{"formula": "LuBi3O6", "sg": "R-3", "xc": "r2SCANh", "theoretical band-gap energy [eV]": 3.48}